{"compound": "monoclinic Zn3SeTeS", "space_group": "Cc, monoclinic", "method": "HSE06", "calculated energy band gap [eV]": 2.2}
{"compound": "Ca4Pt", "space_group": "Pm-3m", "method": "r²SCAN", "remark": "without LO-TO splitting", "top zone-centre optical mode [1/cm]": 216}